Calculated properties

Compound  Symmetry  Case  Method  Remark  Result
SrZrO$_3$ (strontium zirconium oxide)  Cmcm, orthorhombic  +1.8% shear strain between [100] and [001]  HSE06 hybrid DFT  -  calculated minimum direct band gap 5.103 eV; ΔE vs. the undeformed cell 1.251 meV per atom; shear stress 1.607 GPa
UNi5  F-43m  +1.5% biaxial strain in the (111) plane  r2SCAN meta-GGA  -  atomic volume 12.7 Å^3/atom
CaZnPH  P6$_3$mc, hexagonal  -  r2SCAN meta-GGA  -  orientationally averaged effective hole mass (harmonic average) 0.420 m0
Ta4Pd  Fmmm  on the lattice of Ta4Ni  r2SCAN meta-GGA  -  DOS near E$_F$ (about ±0.2 eV) 0.965 states/eV per atom
CO$_2$ (carbon dioxide)  R-3m, rhombohedral  at 1.5 GPa  HSE06+D3  doubtful: two programs disagree under rVV10  c-axis length 5.246 Å; change in cell volume -13.51 %
Mn$_2$Pt$_3$Pd$_3$  P1, triclinic  -  PET-OMat-S (machine-learned potential)  doubtful  arithmetic mean of the Voigt and Reuss shear moduli 54.47 GPa; Young's modulus (Voigt–Reuss–Hill average) 143.2 GPa; largest normal-mode wavenumber at the simulation cell's Brillouin-zone center 266.6 cm⁻¹; ν (Hill average) 0.314; isotropic aggregate V$_P$ 3.808 km s⁻¹; isotropic aggregate V$_S$ 1.982 km s⁻¹
Mo$_2$WSe$_6$  C2/m, monoclinic  -  r2SCAN+rVV10  -  atomic volume 21.7 Å^3/atom
Mg$_2$NiO$_3$  P-3m1, trigonal  -  r2SCAN meta-GGA  -  orientationally averaged effective hole mass (harmonic average) 4.589 m0; maximum local spin moment 1.620 Bohr magnetons
In$_3$Ga$_2$BSb$_6$  P3m1, trigonal  +2% biaxial strain in the (11-20) plane, other dimensions held  GGA-PBEsol  -  ΔE vs. the undeformed cell 7.345 meV per atom; mean in-plane normal stress in the tension-positive convention 2.213 GPa
MnRhPdGa  F-43m  -  r2SCAN meta-GGA  -  atomic volume 14.1 Å^3/atom
Sc3FeIn  Pm-3m  on the lattice of La3FeIn  GGA-PBEsol  -  average nearest-neighbor distance ⟨d$_{NN}$⟩ 2.805 Å; mean distance between the scandium site and the 2 closest atoms 2.590 Å
NiAg  Pmma, orthorhombic  -  GGA-PBEsol  -  lowest optical-branch frequency at the BZ center (negative for an imaginary mode) 82.31 cm⁻¹; spectral reflectance at 589 nm 54.89 %; n(589 nm) 2.506; Im(ñ) at 589 nm 3.151; n(193 nm) 1.125; Im(ñ) at 193 nm 1.309